1. rhombohedral La3Ga6SiGe5 (#146): r2SCAN volume per atom 23 Å3/atom
2. Cu3Sn (P63/mmc), (11-20) surface, 8.2 Å film: HSE06 calculated electronic band gap 0.0 eV; vs measured: bulk Cu3Sn (phase not stated): band gap 0 eV (a metal, no gap)
3. tetragonal Ti2TaIr (#123), (110) surface plane, 8.7 Å film: LDA workfunction 4.4 eV
4. AlB2-type ScB2 (P6/mmm), Sn substituting for Sc, 1 in 8: MACE-MPA-0 (machine-learned potential) substitution energy 4.2 eV
5. monoclinic Tl5Cl3Br2 (#12), (010) surface plane, 4.4 Å film: HSE06 ionization potential (IP) 6.1 eV
6. cubic IrRhZnAl (#216), (110) surface plane, 8.4 Å film: r²SCAN+SOC workfunction 4.8 eV
7. tetragonal Rb5NaO2Te (#123), neutral Te on the Na site (Te_Na), 36-atom cell: r²SCAN+D3(BJ)-ATM net spin magnetisation per cell 1 Bohr magnetons, maximum local spin moment 0.260 Bohr magnetons
8. Rh4NiZnIn2 (P4/mmm): PET-OMat-S (machine-learned potential) heat of formation -0.3 eV/atom